{"formula": "ordered Na0.4Li1.6O", "sg": "#129", "xc": "r²SCAN", "calculated band gap [eV]": 4.61}
{"formula": "wurtzite ZnSe", "xc": "HSE", "calculated direct band gap [eV]": 2.51, "bandgap calculated with spin–orbit coupling (SOC) [eV]": 2.37, "observed": "band gap 2.8 eV (wurtzite), band gap 2.83 eV (wurtzite, 300 K)"}
{"formula": "CsTi2W7Si18N36", "sg": "#187", "xc": "r²SCAN", "density ρ [g/cc]": 4.92, "energy above the lowest-energy combination of other phases [meV atom⁻¹]": 33, "atomisation energy per atom [eV per atom]": 6.17, "total DOS at the Fermi energy [per eV per atom]": 0.13}
{"formula": "Y2PtSi6", "sg": "#64", "xc": "r²SCAN", "density ρ [g/cc]": 5.47, "energy above the lowest-energy combination of other phases [meV atom⁻¹]": 27, "atomisation energy per atom [eV per atom]": 5.36, "total DOS at the Fermi energy [per eV per atom]": 0.16}
{"formula": "Ca2AuSi3", "sg": "Fmmm", "xc": "r²SCAN", "formation energy per atom [eV per atom]": -0.69}
{"formula": "AcRhSi3", "sg": "Cmcm", "case": "(101) surface", "xc": "r²SCAN", "surface energy σ [J/m²]": 1.20}
{"formula": "V2W2O11", "sg": "#55", "xc": "r²SCAN", "bulk modulus [GPa]": 33}
{"formula": "Co3NiBe4", "sg": "#229", "xc": "r²SCAN", "modulus of rigidity (G) [GPa]": 142, "modulus of elasticity [GPa]": 348}
{"formula": "Na2CeO3", "sg": "C2/m", "case": "neutral Ce vacancy", "xc": "r²SCAN", "change in total supercell magnetisation on introducing a vacancy [Bohr magnetons]": 2}
{"formula": "La6SnGe2S14", "sg": "#143", "xc": "r²SCAN", "volume per atom [Å^3/atom]": 24.3}
{"formula": "(010) Ca2HfO4 surface", "sg": "#55", "case": "sites: 1", "xc": "the study of adsorption in the RPA (on RPBE's orbitals and r²SCAN's structures)", "RPA adsorption energy of H [eV]": 0.97}
{"formula": "CsV2Sb2", "sg": "#12", "xc": "r²SCAN+rVV10", "⟨γ⟩_Wulff [J/m²]": 0.23, "percentage of total facet area from the dominant form in the equilibrium morphology [%]": 70, "equilibrium morphology flatness": 3.88, "elongation of the equilibrium crystal habit": 1.31, "degree of sphericity of the equilibrium crystal habit": 0.62, "E_form (5 nm NP) [eV per atom]": -0.255}
{"formula": "(201) Sc2P3N7 surface", "sg": "#113", "xc": "r²SCAN", "surface energy σ [J/m²]": 1.81}
{"formula": "(N2O)(CF4)2(PF5)5", "sg": "#8", "xc": "r²SCAN+rVV10", "bulk modulus [GPa]": 10}
{"formula": "CrPt4Ga2", "sg": "#72", "xc": "r²SCAN", "magnetic moment per atom [μ_B/atom]": 0.00}
{"formula": "V9Hg2B16", "sg": "#164", "xc": "r²SCAN", "magnetic moment per atom [μ_B/atom]": 0.00}